Calculations on the (100) surface of rutile GeO2 (P42/mnm) (4.4 Å film) with LAK yield an E_vac − E_CBM of 5.65 eV.
With LDA, we obtain for Si substituting for As (site 3 of 3) in a sheet of Ge2AsP (16.7% Si) (remark: doubtful) an E_vac − E_CBM of 5.29 eV.
With HSE06@PBE, we obtain for the beta-trisilicon tetranitride(0001) surface (4.4-Å-thick slab) an E_vac − E_CBM of 4.03 eV. In experiments on Si3N4 (amorphous), the electron affinity is 2.1 eV.
Calculations on the Br₆CdCs₂Mg(101̄0) surface (P3̄m1, No. 164) (6.6-Å-thick slab) with LDA yield an E_vac − E_CBM of 2.64 eV.
With PBE, we obtain for the (101) surface plane of bismuth oxyselenide (Bi₂O₂Se) (I4/mmm, No. 139) (3.7-Å-thick slab) an E_vac − E_CBM of 3.29 eV.
Calculations on an atomically thin sheet of BiSbTe₃ (P2/m, No. 10) (thickness 1 layer) with LDA yield an E_vac − E_CBM of 4.58 eV.
Calculations on the GeN₂OSi(010) surface (Cm, No. 8) (6.0-Å-thick slab) with RPBE yield an E_vac − E_CBM of 4.48 eV.
With r2SCAN, we obtain for a neutral Te-site vacancy (next to 2 Bi and 1 Sb) in a sheet of BiSbSeTe₂ (20-site supercell) (remark: doubtful) an E_vac − E_CBM of 4.32 eV.
Calculations on an atomically thin sheet of Bi₅SbSeTe₈ (Cm, No. 8) (2 monolayers) with rev-vdW-DF2 yield an E_vac − E_CBM of 4.50 eV.
With r2SCAN, we obtain for the wurtzite cadmium(II) telluride(101̄0) surface (4.0-Å-thick slab) an E_vac − E_CBM of 3.42 eV. Measurements on CdTe (F-43m) find an electron affinity of 4.5 eV (300 K).
With HSEsol, we obtain for the rock salt ytterbium(II) sulfide(001) surface (Fm3̄m, No. 225) (11.3-Å-thick slab) (remark: 4f levels left out) an E_vac − E_CBM of 2.80 eV.
Calculations on the (100) surface plane of samarium oxide chloride (SmOCl) (P4/nmm, No. 129) (3.9-Å-thick slab) with r2SCAN yield an E_vac − E_CBM of 5.56 eV.